Calculated properties

Q: What does HSE06 + Boltzmann transport with a constant relaxation time give for In2PtSr [Cmcm, #63] (r2SCAN-optimized geometry with lattice parameters a < c < b) (remark: the same calculation in r2SCAN missed its lab check on Hall coefficients for a constant mean free path)?
A: The ordinary weak-field Hall coefficient at 295 K (negative if electron-like) (field along a) is -4.29 ×10⁻¹⁰ m³/C, the ordinary weak-field Hall coefficient at 295 K (negative if electron-like) (field along b) is 2.12 ×10⁻¹⁰ m³/C, the ordinary weak-field Hall coefficient at 295 K (negative if electron-like) (field along c) is 0.216 ×10⁻¹⁰ m³/C and the ordinary weak-field Hall coefficient at 295 K (negative if electron-like) (averaged over directions) is -0.651 ×10⁻¹⁰ m³/C.

Task: estimate the PBE0-D3(BJ)/SMD//B3LYP-D4 with no outer waters result for the aqueous conversion of [CuBr(H2O)3] (distorted tetrahedral, singlet) to [CuBr(H2O)2] (T-shaped, singlet) (balanced by liquid water) (remark: not checked against measurements).
Answer: standard Gibbs energy change at 25 °C -12.5 kJ/mol

Q: What does RPBE on rescaled rev-vdW-DF2 geometries give for magnesium replacing one host atom in the outermost plane of the copper (110) surface (remark: the same calculation in rev-vdW-DF2 missed its lab check on pure metals)?
A: The substitution energy (Mg taken from solid Mg, Cu returned to solid Cu) is -0.58 eV and the segregation energy (from the like site 3.7 Å deep, negative if this site is favored) is -0.49 eV.

Q: What does HSE06 hybrid DFT give for a Tc dopant on a Ga site in wurtzite gallium(III) nitride (total magnetic moment 2 μB for q = +2 and 1 μB for q = +1) (remark: from an extrapolated curve; such barriers missed their lab check, and real ones can be far lower)?
A: The classical capture barrier from the configuration-coordinate curves (electron capture at charge +2) is 0.72 eV.

Q: What does HSE06 ΔSCF on r²SCAN geometries give for a B dopant on a Si site paired with a Ge dopant on a Si site in beta-silicon nitride (charge -1, atom: B with 4 N at 1.58 to 1.64 Å, part of the defect) (remark: such values missed their lab check, which had only other elements)?
A: The core-level B 1s binding-energy shift (relative to B on Si's site at charge -1) is -0.03 eV.

Task: estimate the r²SCAN-D4//PBE0-D3(BJ) result for the gas-phase reaction PH2(NMe2) → PH + HNMe2 (remark: not checked against measurements; the saddle lies below the separated products; the products need a change of spin).
Answer: activation enthalpy at 298 K (one step) 199.3 kJ/mol

Q: What does ωB97M-V//r²SCAN+rVV10 give for the reaction Mg(CH3)2* → Mg vacancy + Mg(CH3)2(g) at a top Mg atom (originally bonded to 5 F) on MgF2(110) (1.58 nm² cell) (remark: not checked against measurements)?
A: The desorption energy of the etch product is 3.04 eV.

Task: estimate the ωB97M-V//ωB97X-D3(BJ) result for Cl⁻ formation from gaseous WClBr3 by electron-induced ion-pair dissociation, leaving WBr3⁺ (remark: not checked against measurements; a ground state's spin is unsure).
Answer: thermochemical threshold energy at 0 K 8.36 eV

Q: What does ωB97M-V/SMD//B3LYP-D4 with 12 explicit outer waters give for [Ba(C6H5O7)(H2O)5]⁻ in aqueous solution (dodecahedral, singlet, ligand bound by 1 alcohol OH and 2 carboxyl O, protonated at coordinated alcohol O; ligand, in any protonation state: citrate)?
A: The total intrinsic atomic orbital charge on the outer waters is -0.21 e.

Task: estimate the HSE06 on r²SCAN geometries result for an O atom (bonded to 1 In, 1 Ga and 2 Zn; 3.88 Å from the defect) at an O vacancy (charge 0; the missing O was bonded to 4 In; nearest metals In at 1.9 Å, In at 2.2 Å, In at 2.6 Å, In at 2.7 Å and Zn at 3.2 Å) in a-In–Ga–Zn–O with cation ratio In:Ga:Zn = 2:1:1 (remark: such values missed their lab check; a learned potential made the glass; the sign means little, as η is near 1).
Answer: quadrupole coupling C_Q of ¹⁷O -2.99 MHz

Task: estimate the transition-state theory on rev-vdW-DF2//r²SCAN+rVV10 result for the reaction Mo(PhEt)2 → C16H19Mo* + H* (by C-H scission; Mo(PhEt)2 = bis(ethylbenzene)molybdenum) at a full inhibitor layer of (dimethylamino)trimethylsilane (bound by SiMe3(NMe2) → SiC5H14N* + ½ H2; 2.0 per nm²) on pristine W(110) (in-plane cell area 1.48 nm², pressure of the gas 10 Pa) (remark: not checked against measurements; a structure isn't fully relaxed; an unconfirmed saddle; other bonds change too; the inhibitors move aside, over an unknown barrier; with estimated vibrations).
Answer: log10 of the reaction probability per collision (250 °C) -13.9

Q: What does rev-vdW-DF2//r²SCAN+rVV10 give for the reaction OH* + BuPO3H2 → O2P(OH)Bu* + H2O (BuPO3H2 = butylphosphonic acid) on TiN(111), with a full layer of O in the places of the next N, and H on one O in three (0.93 nm² cell) (remark: not checked against measurements)?
A: The reaction energy (from the separated reactants to the separated products) is -0.42 eV.

Q: What does ωB97M-V//ωB97X-D3(BJ) give for the gas-phase dissociation PMe⁻ → P⁻ + CH3 (remark: not checked against measurements)?
A: The dissociation energy at 0 K is 2.64 eV.

Task: estimate the optB88-vdW//rev-vdW-DF2 result for the reaction MoO(NH2)(OH)* + H* → MoO(NH2)* + H2O* on Mo/N-terminated β-Mo2N(001) (remark: the same calculation in rev-vdW-DF2 missed its lab check; the saddle is only one stage's, and another may be higher; a much lower path may exist; DFT didn't follow the whole path).
Answer: activation barrier from the separately adsorbed reactants 1.66 eV

Q: What does LAK on r²SCAN geometries give for an O atom (bonded to 2 Ga and 1 Zn; 2.33 Å from the defect) at an O vacancy (charge 0; the missing O was bonded to 3 Ga; nearest metals Ga at 1.4 Å, Ga at 1.6 Å, Ga at 2.3 Å, Zn at 3.2 Å and Ga at 3.3 Å) in amorphous Ga-Zn oxide (Ga:Zn = 2:1) (remark: such values missed their lab check; a learned potential made the glass)?
A: The quadrupole coupling C_Q of ¹⁷O is -4.00 MHz.

Task: estimate the ωB97X-D3(BJ) result for the gas-phase ligand exchange Ga(CH3)3 + BCl3 → Ga(CH3)2Cl + BCl2CH3.
Answer: activation entropy at 298 K and 1 bar (from separated reactants, singlet path) -174.1 J/(mol K) and zero-point contribution to the activation enthalpy (from separated reactants, singlet path) 6.0 kJ/mol

Task: estimate the r²SCAN+rVV10 result for a C atom (bonded to 3 F, and to Si of the surface) of intact adsorbed CF3 on bare CoSi2(111), ending in a Si-Co-Si trilayer (coverage 0.91 per nm²) (remark: at best metastable, as a reacted form is lower).
Answer: bond length C-F 1.35 Å, bond length C-Si (to the surface) 1.96 Å and height above the adsorbate-free surface's top heavy atom 1.9 Å

Q: What does RPBE + defect scattering theory give for off-center substitutional Cl at the Al site in Al2Y [Fd-3m, #227] (remark: not checked against measurements)?
A: The residual resistivity in the dilute limit is 38.5 μΩ cm per at.%.

Task: estimate the r²SCAN+rVV10 result for orthorhombic ZrO2 (space group Pbca, antipolar) (+2% biaxial strain relative to the polar phase's (111) plane, lowest-energy orientation for this phase).
Answer: mean Bader charge of Zr 2.69 e and mean Bader charge of O -1.35 e

Q: What does PBE0-D3(BJ)//ωB97X-D3(BJ) give for the gas-phase dissociative electron attachment e⁻ + Co(allyl)(CO) → Co(CO) + allyl⁻ (remark: not checked against measurements)?
A: The thermochemical threshold energy at 0 K is 2.28 eV.

Q: What does r2SCAN meta-GGA give for interstitial H next to interstitial H in hexagonal La2O3 [P-3m1] (charge +2, at a 4-fold site of O, C1 but nearly Cs symmetry, local vibrational mode: the 2nd highest of 6, shared by the defect's H and H)?
A: The isotope shift of the harmonic wavenumber (D in place of H at both of the defect's H) is -835.9 cm-1, the harmonic H/D wavenumber ratio (D in place of H at both of the defect's H) is 1.368 and the isotope shift of the harmonic wavenumber (¹⁸O in place of ¹⁶O at an O 0.99 Å from the defect's H) is -8.9 cm-1.

Q: What does r²SCAN+rVV10 give for Pt4 cluster on Ag(111) (lowest in energy among the heaped or upright isomers)?
A: The shortest Pt-Pt distance within the cluster is 2.53 Å, the shortest distance to a surface Ag atom is 2.68 Å, the net Bader charge on the cluster is -0.64 e, the net Hirshfeld spin moment on the cluster is 2.2 μB and the adhesion energy against the free cluster frozen in this shape (positive if bound) is 7.17 eV.

Task: estimate the DFT (PBEsol) result for vacancies created by randomly removing Ni atoms in nickel monosilicide (NiSi) [Pnma, #62] (c = 3.1/100 per lattice site, or 6% relative to Ni sites only).
Answer: density of states at the Fermi level 0.27 states/(eV atom)

Q: What does r²SCAN+rVV10 give for the reaction SiCl2(g) + H* → SiHCl2* (insertion in a surface bond) at a surface Si atom on H-terminated Si(001)-(2×1) with a subsurface P neighbour (one atom, just below the reaction site) (A = 2.36 nm² per surface cell) (remark: its electronic state is in doubt; other bonds change too)?
A: The Si-Si distance at the transition state (a bond that the reaction forms) is 2.31 Å, the Si-H distance at the transition state (a bond that the reaction forms) is 1.75 Å, the Si-H distance at the transition state (a bond that the reaction breaks) is 1.76 Å and the lower bound on the transition state's imaginary frequency is 175 cm-1.

Task: estimate the HSE06+rVV10 on r²SCAN+rVV10 geometries result for single Sr atom on freestanding 1T-SnS2 monolayer with two S vacancies at nearest sites on opposite faces (as adsorbed, periodic sheet model with 46 atoms).
Answer: highest filled level relative to the vacuum (on the atom's side) -4.85 eV and lowest empty level relative to the vacuum (on the atom's side) -3.44 eV

Q: What does scalar-relativistic LDA give for the Ni + Pt system (two neutral atoms in free space) (head-on approach along the lowest potential curve found, at the stated c.m. energy) (remark: not checked against measurements)?
A: The distance of closest approach (at 300 eV) is 0.865 Å, the distance of closest approach (at 1000 eV) is 0.653 Å and the distance of closest approach (at 3000 eV) is 0.4796 Å.

Q: What does HSE06+rVV10 on r²SCAN+rVV10 geometries give for isolated Zr atom on defective free-standing ML 1T-SnS2 (one V_S, upper S sublayer) (remark: not checked against measurements; may not be converged; the highest hop lies on one face, not in the crossing; a lower state that displaces an atom of the sheet isn't counted)?
A: The barrier to pass through the sheet from its deepest site is 3.12 eV.

Q: What does r2SCAN meta-GGA give for an O atom (bonded to 3 In and 1 Zn; to 2 In and 1 Zn without the defect; 3.24 Å from the defect) at interstitial H (charge +1; as a hydroxyl; nearest metals Zn at 2.3 Å, In at 2.6 Å, Ga at 2.7 Å, In at 2.7 Å and In at 2.9 Å) in amorphous In-Ga-Zn oxide (In:Ga:Zn = 4:1:1) (remark: not checked against measurements; a learned potential made the glass; includes a lasting rearrangement of the glass; without the cell's charged background, about 0.2 eV higher per unit of positive charge; with the core hole its sign may differ)?
A: The initial-state O 1s binding-energy shift (relative to its element's mean in the defect-free film) is 0.03 eV and the initial-state O 1s binding-energy shift (relative to the same atom without the defect) is 0.36 eV.

Q: What does rev-vdW-DF2//r²SCAN+rVV10 give for the etch step *Ti + *OH + HF(g) → *Ti-F + H2O(g) (HF turning OH into H2O; once the site has reacted with 1 HF) on bare anatase TiO2(101) (surface area of 1.16 nm² per cell) (remark: not checked against measurements; the barrier may be largely the molecule's release from another site)?
A: The activation barrier (from the adsorbed state) is 0.35 eV, the transition-state energy (relative to the separated reactants) is -0.33 eV and the reverse barrier (from the adsorbed products) is 0.53 eV.

Q: What does B2GP-PLYP-D3(BJ)//ωB97X-D3(BJ) give for I⁻ formation from gaseous SnBrI3 by electron-induced ion-pair dissociation, leaving SnBrI2⁺ (remark: not checked against measurements)?
A: The thermochemical threshold energy at 0 K is 7.22 eV.

Q: What does rev-vdW-DF2 give for the reaction Rh(acac)(CO)* → Rh(acac)* + CO* on Si-terminated MnP-type RhSi(011) (axes b < a < c) (acac: acetylacetonate)?
A: The Rh-C distance in the transition state (breaking bond) is 2.74 Å, the magnitude of the transition state's imaginary frequency (rigid slab) is 56 cm-1, the net Bader charge on the adsorbate in the transition state is -1.13 e and the zero-point correction to the forward barrier is -0.01 eV.

Task: estimate the r²SCAN+rVV10 on rescaled rev-vdW-DF2 geometries result for a single O dopant replacing a host atom 3.9 Å under the Pd(100) surface (O moves off-site on relaxation) (remark: the same calculation in rev-vdW-DF2 missed its lab check on pure metals).
Answer: substitution energy (O taken from gaseous H2O minus H2, Pd returned to solid Pd) 3.31 eV